Sc5Sn3 intermetallic (space group P63/mcm, hexagonal)
functional: revPBE
ΔHf: -0.66 eV/atom

hexagonal chromium monohydride
functional: r²SCAN+rVV10
ΔHf: 0.03 eV/atom
measured: formation enthalpy -0.031 eV/atom (298 to 423 K)